## α-cristobalite SiO2(101) with 4.9 single silanols per nm², reaction O-MoCl2(OH)2* + H2O → O-MoCl(OH)3* + HCl (co-reactant's ligand exchange; following O-H* + MoCl5 → O-MoCl4* + HCl and then O-MoCl4* + H2O → O-MoCl3(OH)* + HCl and then O-MoCl3(OH)* + H2O → O-MoCl2(OH)2* + HCl; the grafted Mo is bonded to one O of the surface), 1.63 nm² cell
ωB97M-V//r2SCAN+rVV10 results
remark: not checked against measurements
adsorption energy before reaction (negative if bound): -0.82 eV
reaction energy (from the separated reactants to the separated products, at the best site found): 0.01 eV